Compound & Space group & Theory & Magnetic moment per atom [μB per atom] \\
\hline
triclinic FeTiO3 & P-1 & r2SCAN+U & 0.00 \\
hexagonal V4SiC2 & P63/mmc & r2SCAN meta-GGA & 0.00 \\